DFT results

Formula & Symmetry & Method & Remark & Result \\
\hline
Li$_{2}$Ga$_{2}$Se$_{3}$S & C2, no. 5 & SevenNet-l3i5+D3(BJ) (machine-learned potential) & - & Hill-averaged shear modulus G$_{H}$ 16.34 GPa; aggregate Young's modulus Y (VRH) 43.20 GPa; highest Gamma-point phonon wavenumber of the calculated cell 391.2 cm^-1; excess enthalpy over a mechanical mixture of I$\bar{4}$2d LiGaS$_{2}$ and I$\bar{4}$2d LiGaSe$_{2}$ 1.900 meV per atom; isotropic Poisson ratio (VRH) 0.322; v$_{L}$ (polycrystal) 3.939 km s⁻¹ \\
V$_{4}$Cr & I4/m, no. 87 & SevenNet-l3i5 (machine-learned potential) & without LO-TO splitting & highest Γ-point phonon frequency 254 cm^-1 \\